First-principles data

DFT-LDA predicts that wurtzite CdS in #186 (-1.2% biaxial strain in the (11-20) plane) has a hole mass (harmonic mean over directions) of 0.307 m_e, an energy relative to the unstrained cell of 1.982 meV/atom and a mean in-plane stress, positive in tension of -1.000 GPa. In the lab, unstrained CdS (wurtzite, P63mc) shows a hole mass of 0.8 m_e. PBE+D3 gives trigonal ordered AlAs<sub>0.75</sub>Sb<sub>0.25</sub> in #156 a hole mass (harmonic mean over directions) of 0.262 m_e. DFT (PBEsol) predicts that tetragonal PdNaPSe4 in I4/mcm (ε_biax = -1.5% in the (100) plane, all other strains zero) has a hole mass (harmonic mean over directions) of 1.007 m_e, an energy relative to the unstrained cell of 3.179 meV/atom and a mean in-plane stress, positive in tension of -1.186 GPa. DFT-LDA predicts that Al2PAs in R3m (at 2 GPa) has a hole mass (harmonic mean over directions) of 0.282 m_e. DFT (PBE) gives orthorhombic W<sub>2</sub>TeO<sub>9</sub> in #65 (at 10 GPa) (remark: doubtful) a hole mass (harmonic mean over directions) of 1.647 m_e. DFT (PBEsol) gives rhombohedral AlLaO<sub>3</sub> in #167 (+1.5% uniaxial strain along [11-20]) (remark: doubtful) a hole mass (harmonic mean over directions) of 1.570 m_e. DFT (PBEsol) predicts that rhombohedral ordered ZnS<sub>0.8</sub>Se<sub>0.2</sub> in #160 (at 6 GPa) has a hole mass (harmonic mean over directions) of 0.395 m_e. DFT (PBEsol) predicts that monoclinic ordered Ta<sub>0.75</sub>Nb<sub>0.25</sub>NO in #8 has a hole mass (harmonic mean over directions) of 1.078 m_e. GFN1-xTB (tight binding) predicts that HfTi3O8 in C2/m has a hole mass (harmonic mean over directions) of 0.793 m_e. DFT (PBEsol) gives CdZnGe4O10 in Amm2 (-1.6% biaxial strain in the (001) plane) (remark: doubtful) a hole mass (harmonic mean over directions) of 1.266 m_e. DFT (PBEsol) predicts that 2H-GaCuO<sub>2</sub> in #194 (+3% biaxial strain in the (0001) plane, other dimensions held) (remark: doubtful) has a hole mass (harmonic mean over directions) of 3.274 m_e. DFT (PBEsol) gives Ge2HfSiN4O2 in P1 a hole mass (harmonic mean over directions) of 3.565 m_e. PBE+D3(BJ) predicts that trigonal SnZrS<sub>2</sub>Se<sub>2</sub> in #156 (-1% uniaxial strain along [1-100]) has a hole mass (harmonic mean over directions) of 0.303 m_e, an energy relative to the unstrained cell of 0.853 meV/atom and a uniaxial stress, positive in tension of -1.126 GPa. DFT-LDA gives WMoSTe3 in P3m1 a hole mass (harmonic mean over directions) of 1.108 m_e. DFT (PBE) predicts that monoclinic ordered Ga<sub>0.5</sub>Al<sub>1.5</sub>BAs<sub>3</sub> in #8 (-1% biaxial strain in the (001) plane) has a hole mass (harmonic mean over directions) of 0.216 m_e, an energy relative to the unstrained cell of 2.095 meV/atom and a mean in-plane stress, positive in tension of -1.610 GPa. SCAN predicts that β-Si3N4 in P63/m has a hole mass (harmonic mean over directions) of 1.017 m_e. rev-vdW-DF2 gives monoclinic ordered Sn<sub>0.25</sub>Ge<sub>0.75</sub>S<sub>0.5</sub>Se<sub>0.5</sub> in #6 (+2.4% uniaxial strain along [010]) a hole mass (harmonic mean over directions) of 0.530 m_e, an energy relative to the unstrained cell of 2.135 meV/atom and a uniaxial stress, positive in tension of 1.231 GPa. DFT (r2SCAN) gives Zn4GeSi3N8 in P-4 (+1.6% biaxial strain in the (110) plane, other dimensions held) (remark: doubtful) a hole mass (harmonic mean over directions) of 1.370 m_e. DFT (PBEsol) gives orthorhombic scandium lead niobium oxide ScPb<sub>2</sub>NbO<sub>6</sub> in #38 (-4.5% biaxial strain in the (100) plane, other dimensions held) (remark: doubtful) a hole mass (harmonic mean over directions) of 0.531 m_e. BLYP+D3(BJ) predicts that theta-Al<sub>2</sub>O<sub>3</sub> in #12 (-1.6% uniaxial strain along [010]) has a hole mass (harmonic mean over directions) of 3.485 m_e. revPBE gives cubic ordered Hf<sub>0.75</sub>Zr<sub>0.25</sub>O<sub>2</sub> in #215 (remark: doubtful) a hole mass (harmonic mean over directions) of 2.381 m_e. DFT (PBE) gives rhombohedral magnesium zinc oxide Mg<sub>4</sub>Zn<sub>3</sub>O<sub>7</sub> in #166 (-1.2% biaxial strain in the (0001) plane) a hole mass (harmonic mean over directions) of 1.253 m_e, an energy relative to the unstrained cell of 3.097 meV/atom and a mean in-plane stress, positive in tension of -4.256 GPa. PW91 predicts that tetragonal Al<sub>2</sub>Ga<sub>4</sub>P<sub>3</sub>Sb<sub>3</sub> in #115 (-2.4% uniaxial strain along [110]) (remark: doubtful: the gap is so narrow that the bands may be inverted) has a hole mass (harmonic mean over directions) of 0.085 m_e. DFT (PBEsol) gives CdZnTe2 in P3m1 (+1% biaxial strain in the (0001) plane) a hole mass (harmonic mean over directions) of 0.155 m_e.